First-principles data

Compound, Symmetry, Case, Functional, Remark, Result
TiAgIn intermetallic, C2/m, -, PBEsol, -, atomic volume 18.0 Å³ per atom
Sc2Ir3Rh3B4, P2/m, "Ru substituting for Ir (site 1 of 2), 1 in 6", LDA, doubtful, total magnetic moment per cell 0.001 Bohr magnetons
La2Cu2GeSn, P-6m2, "neutral Ge-on-Sn antisite, 24-atom cell", PBEsol, -, density of states N(E) averaged over approximately EF ± 0.4 eV 0.492 states/eV per atom
MgYSc2Zn4, R-3m, "(10-10) surface, 4.1 Å film", r2SCAN, -, WF 3.41 eV
Ca3PbGe2O8, C2, -, SevenNet-0 (machine-learned potential), -, E_f -2.30 eV per atom
palladium silicide Pd4Si, Fdd2, "germanium at the silicon position, 12.5% Ge-doped", r2SCAN-L, "doubtful: the cells may differ in a second way, such as a distortion that only some of them made, so their differences needn't come from the stated change", density of states N(E) averaged over approximately EF ± 0.4 eV 0.466 states/eV per atom
CaCo2B2N, I4/mmm, -, r2SCAN, -, lattice parameter a 3.445 angstrom; c 10.41 angstrom
nickel zinc oxide Ni4ZnO5, Immm, -, r2SCAN, not the ground state; doubtful, calculated energy band gap 1.09 eV